[DD-PBE0 on HSE06 geometries] monoclinic ZrO2, silicon–carbon complex (Si_Zr–C_O), charge +3, spin 1/2, on the O site with 3 Zr at a mean 2.09 Å, about C1 symmetry, nucleus: Zr with 7 O at 2.05 to 2.46 Å, 3.21 Å from the atom with the most spin: ⁹¹Zr quadrupole coupling constant CQ = -37.5 MHz, Voronoi atomic spin population ρ = 0.015 electrons